Computed values

compound & space group & system & theory & remark & result \\
\hline
ScAgSe$_{2}$ & P2$_{1}$2$_{1}$2$_{1}$, orthorhombic & (0 0 1) surface, film thickness 13.1 Å & DFT (LDA) & - & ionization potential (IP) 5.89 eV \\
hexagonal YH3O3 & P63/m & (0001) surface, 7.0 Å film & vdW-DF3-opt1 & doubtful: it includes the strain energy of another functional's geometry & γ$_{surf}$ 0.81 J m-2 \\
MgTiZn$_{2}$ & P4/mmm, tetragonal & Hg$_{Zn}$ defect, substitution level 1/16 & r2SCAN+D3(BJ)-ATM & - & D(E) averaged from about 0.4 eV below to about 0.4 eV above E$_{F}$ 0.532 states/eV per atom \\
TaV$_{2}$Rh$_{3}$Ni$_{6}$ & C2/m, monoclinic & - & MGGAC & - & calculated energy gap 0.00 eV \\
SrN$_{6}$ & Fddd, orthorhombic & - & vdW-DF-cx & - & calculated max. energy gap near E$_{F}$ 3.841 eV; calculated ε(lowest unoccupied) − ε(highest occupied) 3.841 eV \\
HfPdIn & P$\bar{6}$2m, hexagonal & (10$\bar{1}$0) surface, film thickness 13.1 Å & DFT-r2SCAN & - & average nearest-neighbor distance 2.739 Å; slab thickness between the outermost nuclei 11.23 Å; min. internuclear distance 2.696 Å \\
YPd$_{2}$Si & P6$_{3}$/mmc, hexagonal & (10$\bar{1}$0) surface, film thickness 3.7 Å & AM05 & - & D(E) averaged from about 0.2 eV below to about 0.2 eV above E$_{F}$ 0.644 states/eV per atom \\
Pb$_{2}$CdSTe$_{2}$ & P$\bar{3}$m1, trigonal & (11$\bar{2}$0) surface, film thickness 8.7 Å & DFT-HSE06 & - & γ$_{surf}$ 0.13 J m-2 \\
Cr$_{2}$Co$_{3}$Ni$_{3}$ & Fmmm, orthorhombic & - & DFT-PBEsol & doubtful & ΔE$_{f}$ 0.02 eV per atom \\
Ru2NiCu & P4/mmm & neutral Ru-on-Cu antisite, 36-atom cell, from the pure elements & r2SCAN+SOC & - & E$_{form}$ -0.21 eV \\
GdPdAl & P$\bar{6}$2m, hexagonal & (10$\bar{1}$0) surface, film thickness 6.2 Å & DFT-r2SCAN & - & calculated energy gap 0.00 eV \\
CsKPdH6 & F-43m & - & DFT-PBEsol & - & ΔE$_{f}$ -0.27 eV per atom \\
RbNaO & P4/nmm & (100) surface, 8.1 Å film & SCAN & - & electron affinity χ 1.04 eV \\
WMo$_{4}$Si$_{3}$ & I4/mcm, tetragonal & (1 0 1) surface, film thickness 6.6 Å & r2SCAN+SOC & - & D(E) averaged from about 0.2 eV below to about 0.2 eV above E$_{F}$ 0.756 states/eV per atom \\
Hf5Rh4Zn & P4/mmm & - & r2SCAN+D3(BJ)+SOC & - & D(E) averaged from about 0.4 eV below to about 0.4 eV above E$_{F}$ 0.695 states/eV per atom \\
BaCa3Pd & I4mm & Ni substituting for Pd, 1 in 5 & PET-OMat-S (machine-learned potential) & - & substitution energy 1.29 eV \\